According to HSE06, RbMn(NO2)3 (R3) has a sizes of the largest moments within atomic spheres (Mn) of 4.39 μB. At the HSE06 level, Sr3Sn2MoO9 (C2/m) shows a sizes of the largest moments within atomic spheres (Mo) of 1.06 μB. According to HSE06, Rb3CuF7 (P4/mbm) has a sizes of the largest moments within atomic spheres (Cu) of 0.55 μB and a sizes of the largest moments within atomic spheres (F) of 0.13 μB. At the HSE06 level, RbK3Mn2F12 (P-4m2) shows a sizes of the largest moments within atomic spheres (Mn) of 2.53 μB. At the HSE06 level, MnSn2SbO8 (Cmmm) shows a sizes of the largest moments within atomic spheres (Mn) of 3.36 μB. At the HSE06 level, KPbCeBr6 (P-31c) shows a sizes of the largest moments within atomic spheres (Ce) of 0.99 μB. According to HSE06, MnSb4O6Cl2 (P212121) has a sizes of the largest moments within atomic spheres (Mn) of 4.21 μB. At the HSE06 level, Tl2Mo9S11 (R-3) shows a sizes of the largest moments within atomic spheres (Mo) of 0.23 μB. At the HSE06 level, Rb2WF6 (P-3m1) shows a sizes of the largest moments within atomic spheres (W) of 0.94 μB. According to HSE06, Li4Cr3VO8 (P2/m) has a sizes of the largest moments within atomic spheres (Cr) of 2.44 μB and a sizes of the largest moments within atomic spheres (V) of 1.51 μB. According to HSE06, Rb2UBr6 (P21/c) has a sizes of the largest moments within atomic spheres (U) of 1.94 μB. At the HSE06 level, Na2CuPt2O6 (C2/m) shows a sizes of the largest moments within atomic spheres (Cu) of 0.76 μB.